{"formula": "cubic Cu₆SnO₈", "sg": "Fm-3m, #225", "case": "(111) face", "xc": "r²SCAN+U+rVV10", "remark": "may be polar", "surface energy σ [J/m^2]": 1.1}
{"formula": "distorted 1T-niobium(IV) telluride", "xc": "r²SCAN+rVV10", "formation enthalpy [eV atom⁻¹]": -0.5}
{"formula": "cubic Zn₃₂S₃₁", "sg": "P-43m, #215", "case": "(110) face", "xc": "r²SCAN", "surface energy σ [J/m^2]": 0.5}
{"formula": "tetragonal KSn₂I₄Br", "sg": "I4/mcm, #140", "xc": "a fit to the RPA's screening (on r²SCAN's bands)", "inverse screening length μ [Å⁻¹]": 1.14}
{"formula": "rhombohedral ZnB₂O₄ (zinc metaborate)", "sg": "R-3, #148", "xc": "r²SCAN+rVV10", "magnetic moment per atom [μB/atom]": 0.0}
{"formula": "TaMnAl", "sg": "Cmcm", "case": "(112) surface", "xc": "r²SCAN", "surface energy σ [J/m^2]": 2.5}
{"formula": "hexagonal ordered Hf₀.₂Ti₀.₈Ni₃", "sg": "P6₃/mmc, #194", "xc": "r²SCAN", "volume [Å3/atom]": 12}
{"formula": "trigonal In₆Zr₉N₁₃", "sg": "P-3m1, #164", "xc": "PBEsol", "density ρ [g/cm^3]": 6.69, "energy above the lowest-energy combination of other phases [meV atom⁻¹]": 47, "DOS at E_F [per eV per atom]": 0.14}
{"formula": "tetragonal YNi₃P₃", "sg": "I4/mmm, #139", "case": "(105) face, spin polarization neglected", "xc": "r²SCAN", "electron work function [eV]": 4.5}
{"formula": "Ru3Be", "sg": "P63/mmc", "xc": "r²SCAN", "density ρ [g/cm^3]": 10.33, "energy above the lowest-energy combination of other phases [meV atom⁻¹]": 270, "E_coh per atom [eV atom⁻¹]": 5.58, "DOS at E_F [per eV per atom]": 0.58}
{"formula": "monoclinic TaSbO₅", "sg": "P2₁/c, #14", "xc": "HSE06", "magnetic moment per atom [μB/atom]": 0.0}
{"formula": "rhombohedral Li₅Si₂", "sg": "R-3m, #166", "case": "(0001) face", "xc": "r²SCAN+rVV10", "electron work function [eV]": 2.4}
{"formula": "orthorhombic RaCO₃ (radium carbonate)", "sg": "Pbcm, #57", "xc": "HSE06", "theoretical energy band gap [eV]": 6.0}
{"formula": "monoclinic TaOI₃ (tantalum oxide triiodide)", "sg": "C2/m, #12", "case": "(10-1) face", "xc": "r²SCAN+rVV10", "surface energy σ [J/m^2]": 0.2}
{"formula": "monoclinic SiS₂ (silicon(IV) sulfide)", "sg": "C2/c, #15", "xc": "r²SCAN+rVV10, without spin-orbit coupling, averaged at 300 K, over all directions", "direction-averaged hole mass [m_e]": 1.83}
{"formula": "trigonal Co₂₄TaSe₅₀", "sg": "P-3m1, #164", "xc": "r²SCAN+rVV10", "elastic shear modulus [GPa]": 26, "Young's modulus (Y) [GPa]": 69}